Calculated properties

According to B3LYP-D4/C-PCM with 12 explicit outer waters, aqueous [TeOCl(OH)2(H2O)]⁻ (square pyramidal, singlet) has a mean bond length from Te to Cl of 2.857 Å, a mean bond length from Te to oxo of 1.870 Å, a mean bond length from Te to hydroxide of 2.007 Å, a mean bond length from Te to water of 2.858 Å, a number of hydrogen bonds donated to the outer waters of 3 and a number of hydrogen bonds accepted from the outer waters of 7.